bare (110) face of tungsten, tetrakis(dimethylamido)hafnium adsorbed on a full inhibitor layer of aniline (bound by aniline → C6H6N* + ½ H2; 2.0 per nm²), less one molecule per cell,, 1.48 nm² supercell | transition-state theory on optB88-vdW//r2SCAN+rVV10 (remark: not checked against measurements; with estimated vibrations) | Arrhenius activation energy of molecular desorption at 250 °C: 2.25 eV | log10 k_des (k_des in s⁻¹) for desorption of the intact molecule at 150 °C: -3.1 | log10 k_des (k_des in s⁻¹) for desorption of the intact molecule at 250 °C: 2.0 | log10 k_des (k_des in s⁻¹) for desorption of the intact molecule at 350 °C: 5.5
wurtzite CoO(0001) with 5.7 bridging OH per nm² (a model of cobalt's native oxide), HfCl4 adsorbed on a full inhibitor layer of butanethiol (bound by BuSH + OH* → C4H9S* + H2O; 5.7 per nm²), less one molecule per cell,, 1.40 nm² cell | transition-state theory on HSE06-D3(BJ)//r2SCAN+rVV10 (remark: not checked against measurements; with estimated vibrations) | Arrhenius activation energy of molecular desorption at 250 °C: 1.06 eV | log10 k_des (k_des in s⁻¹) for desorption of the intact molecule at 150 °C: 4.1 | log10 k_des (k_des in s⁻¹) for desorption of the intact molecule at 250 °C: 6.5 | log10 k_des (k_des in s⁻¹) for desorption of the intact molecule at 350 °C: 8.2
clean TiN (100) facet, bis(ethylcyclopentadienyl)ruthenium adsorbed on a full inhibitor layer of N,N-dimethylaniline (bound by PhNMe2 → C8H10N* + ½ H2; 2.2 per nm²), 1.78 nm² supercell | transition-state theory on r2SCAN+rVV10 (remark: not checked against measurements; its electronic state is in doubt; with estimated vibrations) | Arrhenius activation energy of molecular desorption at 250 °C: 0.68 eV | log10 of the attempt frequency for molecular desorption in s⁻¹ at 250 °C: 18.2 | log10 k_des (k_des in s⁻¹) for desorption of the intact molecule at 150 °C: 10.1 | log10 k_des (k_des in s⁻¹) for desorption of the intact molecule at 250 °C: 11.7 | log10 k_des (k_des in s⁻¹) for desorption of the intact molecule at 350 °C: 12.7
bare (0001) face of ruthenium, (cyclopentadienyl)tris(dimethylamido)hafnium adsorbed on a full inhibitor layer of benzenethiol (bound by PhSH → C6H5* + S* + ½ H2; 1.9 per nm²), 1.57 nm² supercell | transition-state theory on rev-vdW-DF2//r2SCAN+rVV10 (remark: not checked against measurements; with estimated vibrations) | Arrhenius activation energy of molecular desorption at 250 °C: 0.69 eV | log10 k_des (k_des in s⁻¹) for desorption of the intact molecule at 150 °C: 10.9 | log10 k_des (k_des in s⁻¹) for desorption of the intact molecule at 250 °C: 12.5
OH-terminated amorphous SiO2 (4.1 OH nm⁻²), HfCl4 adsorbed on a full inhibitor layer of dichlorodimethylsilane (bound by SiMe2Cl2 + H* → SiC2H6Cl* + HCl; 2.8 per nm²), less one molecule per cell,, 1.45 nm² supercell | transition-state theory on rev-vdW-DF2//r2SCAN+rVV10 (remark: not checked against measurements; one patch of a glass that a learned potential made; the slab has a lower form; with estimated vibrations) | Arrhenius activation energy of molecular desorption at 250 °C: 0.67 eV | log10 k_des (k_des in s⁻¹) for desorption of the intact molecule at 150 °C: 9.6 | log10 k_des (k_des in s⁻¹) for desorption of the intact molecule at 250 °C: 11.2 | log10 k_des (k_des in s⁻¹) for desorption of the intact molecule at 350 °C: 12.2
bare (111) face of copper, trimethylaluminium adsorbed, 0.88 nm² supercell | transition-state theory on r2SCAN+rVV10 | Arrhenius activation energy of molecular desorption at 250 °C: 1.02 eV | log10 of the attempt frequency for molecular desorption in s⁻¹ at 250 °C: 17.0 | log10 k_des (k_des in s⁻¹) for desorption of the intact molecule at 150 °C: 4.9 | log10 k_des (k_des in s⁻¹) for desorption of the intact molecule at 250 °C: 7.2 | log10 k_des (k_des in s⁻¹) for desorption of the intact molecule at 350 °C: 8.8 | log10 k_des (k_des in s⁻¹) for desorption of the intact molecule at 450 °C: 9.9
m-ZrO2(-111) hydroxylated with 4.5 bridging OH nm⁻², bis(ethylcyclopentadienyl)ruthenium adsorbed on a full inhibitor layer of trimethoxy(propyl)silane (bound by Si(nPr)(OMe)3 + H* → SiC5H13O2* + CH4O; 2.3 per nm²), less one molecule per cell,, 1.33 nm² supercell | transition-state theory on optB88-vdW//r2SCAN+rVV10 (remark: not checked against measurements; with estimated vibrations) | Arrhenius activation energy of molecular desorption at 250 °C: 1.33 eV | log10 k_des (k_des in s⁻¹) for desorption of the intact molecule at 150 °C: 2.3 | log10 k_des (k_des in s⁻¹) for desorption of the intact molecule at 250 °C: 5.4 | log10 k_des (k_des in s⁻¹) for desorption of the intact molecule at 350 °C: 7.4
amorphous HfO2 with 6.7 OH per nm², HfCl4 adsorbed on a full inhibitor layer of trimethoxy(propyl)silane (bound by Si(nPr)(OMe)3 + H* → SiC5H13O2* + CH4O; 2.5 per nm²), less one molecule per cell,, 1.19 nm² cell | transition-state theory on rev-vdW-DF2//r2SCAN+rVV10 (remark: not checked against measurements; one patch of a glass that a learned potential made; with estimated vibrations) | Arrhenius activation energy of molecular desorption at 250 °C: 1.48 eV | log10 k_des (k_des in s⁻¹) for desorption of the intact molecule at 150 °C: 0.4 | log10 k_des (k_des in s⁻¹) for desorption of the intact molecule at 250 °C: 3.8 | log10 k_des (k_des in s⁻¹) for desorption of the intact molecule at 350 °C: 6.1
OH-terminated amorphous Al2O3 (7.2 OH nm⁻²), trimethylgallium adsorbed, 1.11 nm² supercell | transition-state theory on r2SCAN+rVV10 (remark: not checked against measurements; includes a surface proton's move; one patch of a glass that a learned potential made; the slab has a lower form) | Arrhenius activation energy of molecular desorption at 250 °C: 1.22 eV | log10 of the attempt frequency for molecular desorption in s⁻¹ at 250 °C: 18.4 | log10 k_des (k_des in s⁻¹) for desorption of the intact molecule at 150 °C: 3.8 | log10 k_des (k_des in s⁻¹) for desorption of the intact molecule at 250 °C: 6.6 | log10 k_des (k_des in s⁻¹) for desorption of the intact molecule at 350 °C: 8.5 | log10 k_des (k_des in s⁻¹) for desorption of the intact molecule at 450 °C: 9.8
amorphous Si3N4 with 4.3×10¹⁴ cm⁻² NH2 and 4.3×10¹⁴ cm⁻² NH, Mo(CO)6 adsorbed on a full inhibitor layer of acetylacetone (enol) (bound by Hacac + NH2* → C5H7O2* + NH3; 3.4 per nm²), less one molecule per cell,, 1.16 nm² supercell | transition-state theory on r2SCAN+rVV10 (remark: not checked against measurements; one patch of a glass that a learned potential made; the slab has a lower form; with estimated vibrations) | Arrhenius activation energy of molecular desorption at 250 °C: 0.53 eV | log10 of the attempt frequency for molecular desorption in s⁻¹ at 250 °C: 16.4 | log10 k_des (k_des in s⁻¹) for desorption of the intact molecule at 150 °C: 10.0 | log10 k_des (k_des in s⁻¹) for desorption of the intact molecule at 250 °C: 11.3 | log10 k_des (k_des in s⁻¹) for desorption of the intact molecule at 350 °C: 12.1
Cu2O(100) with 5.6 bridging OH per nm² (a model of copper's native oxide), carrying the product of Mo(CO)6 → Mo(CO)5* + CO, H2 adsorbed, 1.43 nm² supercell | transition-state theory on r2SCAN+rVV10 (remark: not checked against measurements) | Arrhenius activation energy of molecular desorption at 250 °C: 0.00 eV | log10 of the attempt frequency for molecular desorption in s⁻¹ at 250 °C: 12.1 | log10 k_des (k_des in s⁻¹) for desorption of the intact molecule at 150 °C: 12.0 | log10 k_des (k_des in s⁻¹) for desorption of the intact molecule at 250 °C: 12.0 | log10 k_des (k_des in s⁻¹) for desorption of the intact molecule at 350 °C: 12.0 | log10 k_des (k_des in s⁻¹) for desorption of the intact molecule at 450 °C: 12.0
OH-terminated amorphous InGaZnO4 (6.9 OH nm⁻²), tetrakis(dimethylamido)hafnium adsorbed on a full inhibitor layer of aniline (bound by aniline + OH* → C6H6N* + H2O; 4.3 per nm²), less one molecule per cell,, 1.16 nm² supercell | transition-state theory on optB88-vdW//r2SCAN+rVV10 (remark: not checked against measurements; one patch of a glass that a learned potential made; the slab has a lower form; with estimated vibrations) | Arrhenius activation energy of molecular desorption at 250 °C: 1.06 eV | log10 k_des (k_des in s⁻¹) for desorption of the intact molecule at 150 °C: 6.5 | log10 k_des (k_des in s⁻¹) for desorption of the intact molecule at 250 °C: 8.9 | log10 k_des (k_des in s⁻¹) for desorption of the intact molecule at 350 °C: 10.5